Computed values

orthorhombic Cd₂In₂S₈Zn₃ (F222, no. 22), under biaxial strain of -2.4% in the (001) plane; DFT-r2SCAN; lowest optical phonon at the zone centre (negative if imaginary) 39.39 cm⁻¹
NiCoS2 (P-4m2); DFT-HSE06 (remark: doubtful: it includes the strain energy of another functional's geometry); formation energy -0.38 eV per atom
tetragonal Cl₅Fr₂NbSe (I4mm, no. 107); DFT-r2SCAN (remark: without LO-TO splitting); highest zone-center phonon 339 cm⁻¹
cubic AlNiRuTi (F-43m, no. 216); HISS (remark: without LO-TO splitting); highest zone-center phonon 335 cm⁻¹
monoclinic AsGaIn₃P₃ (Cm, no. 8); DFT-r2SCAN; formation energy -0.39 eV per atom
tetragonal AsNi₅Si (P4/mmm, no. 123); DFT-PBEsol (remark: without LO-TO splitting); highest zone-center phonon 328 cm⁻¹
rhombohedral BiORbTe (R3m, no. 160); DFT-r2SCAN; volume 27.2 Å³ per atom
tetragonal europium disilicide (I4/mmm, no. 139); PET-OMat-S (machine-learned potential) (remark: without LO-TO splitting); highest zone-center phonon 453 cm⁻¹
tetragonal CuRh₄Ti₅ (P4/mmm, no. 123); PET-OMat-S (machine-learned potential) (remark: without LO-TO splitting); highest zone-center phonon 261 cm⁻¹
rhombohedral germanium carbide (R3m, no. 160), keeping the SiC lattice; DFT-r2SCAN; static dielectric constant 9.5
tetragonal CrNZr (P4/nmm, no. 129); MACE-MPA-0 (machine-learned potential); lowest optical phonon at the zone centre (negative if imaginary) 122.5 cm⁻¹
orthorhombic O₈Pb₃Zr (C222, no. 21); DFT-PBEsol; formation energy -1.46 eV per atom